InGa₃Al₂As₆ [P1, triclinic] was studied in r²SCAN, where its lattice constant a equals 4.060 Å, its lattice constant b equals 7.045 Å and its lattice constant c equals 10.74 Å. A gold-for-silver substitution (AuAg) in Ni₂AgIn₃ [Cmmm, orthorhombic] (1-in-6 replacement) was studied in r²SCAN, where its lattice constant a equals 5.585 Å, its lattice constant b equals 9.120 Å, its lattice constant c equals 4.411 Å, its mean distance from the doped site to its 10 nearest neighbours equals 2.770 Å and its change in volume per atom equals -0.036 %. ordered ScAs₀.₅Sb₀.₅ [P6₃/mmc, hexagonal] was studied in r²SCAN, where its lattice constant a equals 3.997 Å and its lattice constant c equals 13.31 Å. Within r²SCAN, LaIrAuAl₅ [Imm2, orthorhombic] is found to have a lattice constant a of 4.134 Å, a lattice constant b of 7.330 Å, a lattice constant c of 9.961 Å, a density of 7.295 g/cm³, a mean distance to the nearest neighbour of 2.567 Å and a shortest distance between two atoms of 2.369 Å. ordered Hf₀.₅Zr₀.₅TaSi [I4mm, tetragonal] was studied in r²SCAN, where its lattice constant a equals 3.834 Å, its lattice constant c equals 14.64 Å, its density equals 10.61 g/cm³, its mean distance to the nearest neighbour equals 2.740 Å and its shortest distance between two atoms equals 2.711 Å. Within r²SCAN, a manganese-for-tantalum substitution (MnTa) (site 3 of 3) in HfTa₅C₆ [C2/m, monoclinic] (1-in-15 replacement) is found to have a lattice constant a of 5.503 Å, a lattice constant b of 9.497 Å, a lattice constant c of 5.486 Å, a mean distance from the doped site to its 6 nearest neighbours of 2.219 Å and a change in volume per atom of -0.417 %. A cesium-for-potassium substitution (CsK) (site 2 of 2) in K₂Cu₂GeS₄ [P2/c, monoclinic] (1-in-8 replacement) was studied in r²SCAN, where its lattice constant a equals 7.163 Å, its lattice constant b equals 5.379 Å, its lattice constant c equals 11.14 Å, its mean distance from the doped site to its 18 nearest neighbours equals 3.669 Å and its change in volume per atom equals 2.068 %. Within r²SCAN, Ti2V2Mn [Fmmm] is found to have a lattice constant a of 4.308 Å, a lattice constant b of 4.312 Å, a lattice constant c of 15.10 Å, a density of 5.981 g/cm³, a mean distance to the nearest neighbour of 2.521 Å and a mean distance from Mn to its 8 nearest neighbours of 2.577 Å.